DFT results

amorphous In-Ga-Zn oxide (In:Ga:Zn = 5:1:6), nearest metal to an H on metal at an O vacancy holding one H (charge -1; with two electrons trapped on metals) by LAK on r2SCAN geometries (remark: such values missed their lab check; a learned potential made the glass; most sites may ionize in a larger cell; some sites aren't minima in HSE06; some sites include a lasting rearrangement of the glass; most sites are probably less stable than at charge +1) → magnitude of the ⁷¹Ga quadrupole coupling constant C_Q, averaged over 4 sites where the metal is Ga 19.0 MHz, magnitude of the weakest ⁷¹Ga NMR quadrupolar coupling C_Q among 4 such Ga sites 15.3 MHz, greatest absolute value of e²qQ/h (C_Q) for ⁷¹Ga among 4 such sites occupied by gallium 25.7 MHz, site-to-site variation (1σ) in the magnitude of the ⁷¹Ga nuclear quadrupole coupling constant C_Q among 4 gallium sites 4.6 MHz
a-InGaZnO4 (cooling rate 270 K/ps), nearest metal to an H on metal at an O vacancy holding one H (charge -1; with two electrons trapped on metals) by r2SCAN (remark: such values missed their lab check; a learned potential made the glass; most sites may ionize in a larger cell; some sites aren't minima in HSE06; some sites include a lasting rearrangement of the glass; most sites are probably less stable than at charge +1) → magnitude of the ⁷¹Ga quadrupole coupling constant C_Q, averaged over 13 sites where the metal is Ga 21.9 MHz, magnitude of the weakest ⁷¹Ga NMR quadrupolar coupling C_Q among 13 such Ga sites 7.7 MHz, greatest absolute value of e²qQ/h (C_Q) for ⁷¹Ga among 13 such sites occupied by gallium 39.0 MHz, site-to-site variation (1σ) in the magnitude of the ⁷¹Ga nuclear quadrupole coupling constant C_Q among 13 gallium sites 7.9 MHz, size of the quadrupole coupling C_Q of ⁷¹Ga (mean over the 9 sites where it's bonded to 3 O and 1 H) 23.7 MHz, size of the quadrupole coupling C_Q of ⁷¹Ga (mean over the 3 sites where it's bonded to 4 O and 1 H) 17.9 MHz
amorphous In-Ga-Zn oxide (In:Ga:Zn = 2:1:1), metal with a share of the trapped electrons at an O vacancy holding one H (charge -1; with two electrons trapped on metals) by r2SCAN (remark: such values missed their lab check; a learned potential made the glass; some sites may ionize in a larger cell; some sites aren't minima in HSE06; some sites include a lasting rearrangement of the glass; most sites are probably less stable than at charge +1) → magnitude of the ⁷¹Ga quadrupole coupling constant C_Q, averaged over 7 sites where the metal is Ga 21.9 MHz, magnitude of the weakest ⁷¹Ga NMR quadrupolar coupling C_Q among 7 such Ga sites 8.4 MHz, greatest absolute value of e²qQ/h (C_Q) for ⁷¹Ga among 7 such sites occupied by gallium 38.8 MHz, site-to-site variation (1σ) in the magnitude of the ⁷¹Ga nuclear quadrupole coupling constant C_Q among 7 gallium sites 9.4 MHz
a-Ga-Zn-O (cation ratio Ga:Zn = 1:2), nearest metal to an H on metal at an O vacancy holding one H (charge +1) by r2SCAN (remark: such values missed their lab check; a learned potential made the glass; some sites include a lasting rearrangement of the glass) → magnitude of the ⁷¹Ga quadrupole coupling constant C_Q, averaged over 4 sites where the metal is Ga 22.1 MHz, magnitude of the weakest ⁷¹Ga NMR quadrupolar coupling C_Q among 4 such Ga sites 8.6 MHz, greatest absolute value of e²qQ/h (C_Q) for ⁷¹Ga among 4 such sites occupied by gallium 35.1 MHz, site-to-site variation (1σ) in the magnitude of the ⁷¹Ga nuclear quadrupole coupling constant C_Q among 4 gallium sites 12.0 MHz
amorphous phase of In-Ga-Zn-O with 1:1:4 cation stoichiometry, metal with a share of the trapped electrons at an O vacancy (charge 0) by r2SCAN (remark: such values missed their lab check; a learned potential made the glass; some sites include a lasting rearrangement of the glass) → magnitude of the ⁷¹Ga quadrupole coupling constant C_Q, averaged over 8 sites where the metal is Ga 18.0 MHz, magnitude of the weakest ⁷¹Ga NMR quadrupolar coupling C_Q among 8 such Ga sites 9.5 MHz, greatest absolute value of e²qQ/h (C_Q) for ⁷¹Ga among 8 such sites occupied by gallium 33.2 MHz, site-to-site variation (1σ) in the magnitude of the ⁷¹Ga nuclear quadrupole coupling constant C_Q among 8 gallium sites 8.0 MHz
amorphous In-Ga-Zn oxide (In:Ga:Zn = 2:3:1), metal with a share of the trapped electrons at an O vacancy holding one H (charge -1; with two electrons trapped on metals) by HSE06 on r2SCAN geometries (remark: such values missed their lab check; a learned potential made the glass; most sites may ionize in a larger cell; most sites are probably less stable than at charge +1) → magnitude of the ⁷¹Ga quadrupole coupling constant C_Q, averaged over 5 sites where the metal is Ga 23.5 MHz, magnitude of the weakest ⁷¹Ga NMR quadrupolar coupling C_Q among 5 such Ga sites 17.1 MHz, greatest absolute value of e²qQ/h (C_Q) for ⁷¹Ga among 5 such sites occupied by gallium 29.4 MHz, site-to-site variation (1σ) in the magnitude of the ⁷¹Ga nuclear quadrupole coupling constant C_Q among 5 gallium sites 5.3 MHz
amorphous In-Ga-Zn oxide (In:Ga:Zn = 1:4:1), nearest metal to an H on metal at an O vacancy holding one H (charge +1) by r2SCAN (remark: such values missed their lab check; a learned potential made the glass) → magnitude of the ⁷¹Ga quadrupole coupling constant C_Q, averaged over 5 sites where the metal is Ga 22.6 MHz, magnitude of the weakest ⁷¹Ga NMR quadrupolar coupling C_Q among 5 such Ga sites 19.7 MHz, greatest absolute value of e²qQ/h (C_Q) for ⁷¹Ga among 5 such sites occupied by gallium 25.8 MHz, site-to-site variation (1σ) in the magnitude of the ⁷¹Ga nuclear quadrupole coupling constant C_Q among 5 gallium sites 2.9 MHz
amorphous phase of In-Ga-Zn-O with 1:3:2 cation stoichiometry, metal with a share of the trapped electrons at an O vacancy holding one H (charge -1; with two electrons trapped on metals) by LAK on r2SCAN geometries (remark: such values missed their lab check; a learned potential made the glass; some sites may ionize in a larger cell; some sites aren't minima in HSE06; some sites include a lasting rearrangement of the glass; most sites are probably less stable than at charge +1) → magnitude of the ⁷¹Ga quadrupole coupling constant C_Q, averaged over 14 sites where the metal is Ga 23.4 MHz, magnitude of the weakest ⁷¹Ga NMR quadrupolar coupling C_Q among 14 such Ga sites 13.6 MHz, greatest absolute value of e²qQ/h (C_Q) for ⁷¹Ga among 14 such sites occupied by gallium 33.0 MHz, site-to-site variation (1σ) in the magnitude of the ⁷¹Ga nuclear quadrupole coupling constant C_Q among 14 gallium sites 6.6 MHz